Computed values

## GeAs2S2Te2 (Imm2)
DFT (PBE) results
atomic volume: 27 Å^3/atom

## orthorhombic MnFe2 (Cmmm), +0.5% (001) biaxial strain
DFT-LDA results
total magnetic moment per atom: 1.7 μ_B/atom

## orthorhombic BaSi6N8 (Imm2), under +1.8% shear between [001] and [010]
GLLB-SC results
theoretical direct band gap: 6.026 eV

## Co3Pd (C2/m), +1.5% biaxial strain in the (001) plane
MEAM (force field) results
E(ε) − E(0): 8.606 meV/atom
mean in-plane normal stress in the tension-positive convention: 7.175 GPa

## ZrCd2 (I4/mmm), -1.5% biaxial strain in the (001) plane
DFT (PBEsol) results
remark: without LO-TO splitting
highest-frequency Γ mode without LO–TO splitting: 161 cm^-1

## monoclinic Sn2HfGeN4 (Cm)
GW (G0W0@PBE) results
theoretical bandgap: 1.7 eV

## monoclinic Sn4Pb2Se3Te3 (P2/m), at 4 gigapascals
optB88-vdW results
theoretical bandgap: 0.0 eV

## monoclinic LaSc4InN6 (C2/m)
DFT-LDA results
remark: doubtful: it includes the strain energy of another functional's geometry
ΔEf: -1.7 eV atom⁻¹

## Hf2Zr2TiN5 (Immm), -3% biaxial strain in the (010) plane
r2SCAN meta-GGA results
near-Fermi-level density of states (DOS, window half-width ≈ 0.2 eV): 0.309 states/eV per atom
E(ε) − E(0): 45.50 meV/atom
mean in-plane normal stress in the tension-positive convention: -22.93 GPa

## monoclinic HfTi2SiO8 (C2/m)
r2SCAN meta-GGA results
electron band mass: 1.16 m₀

## anatase titanium dioxide (I41/amd)
GFN1-xTB (tight binding) results
energy relative to the rutile phase: 68.00 meV/atom

## BaAl2SnO6 (R32), at 1.5 GPa
HSE06@PBE results
theoretical direct band gap: 1.678 eV

## rhombohedral MgZnO2 (R3m), under biaxial strain of +2.4% in the (0001) plane, other dimensions fixed
DFT (PBEsol) results
avg. NN distance rNN: 1.996 Å
shortest Mg–neighbor distance in the first coordination shell: 2.002 Å
longest Mg–neighbour distance in the first coordination sphere: 2.002 Å

## NaAuC2N2 (R-3)
r2SCAN meta-GGA results
atomic volume: 17 Å^3/atom

## BaPd2P2 (P4/mmm)
LAK results
atomic volume: 22 Å^3/atom

## trigonal InGa3Se2S2 (P3m1), at 6 gigapascals
GW (G0W0@PBE) results
theoretical bandgap: 1.5 eV